Calculated properties

Within DFT (r2SCAN), the manganese tin selenide MnSnSe₄ in C2/m is found to have an average DOS within approximately ±0.4 eV of the Fermi level of 0.226 states/eV per atom, a spin polarization P close to the Fermi level of 34.42 % and a maximum site-projected spin moment of 3.447 μB.
the calcium nickel nitride Ca₂NiN₂ in I4/mmm was studied in DFT (r2SCAN), where its maximum site-projected spin moment equals 1.125 μB.
Within DFT (r2SCAN), a neutral vacancy on the Au sublattice (V_Au) in Ca₄PdAu₂Ag intermetallic in R-3m (periodic cell with 32 atoms) is found to have an average DOS within approximately ±0.4 eV of the Fermi level of 0.545 states/eV per atom.
Within DFT (r2SCAN), a neutral vacancy on the Hf sublattice (V_Hf) in Hf₂NbAg intermetallic in P4/mmm (32-site supercell, all Δμ = 0 relative to the elemental phases) is found to have a defect formation energy of 2.6 eV.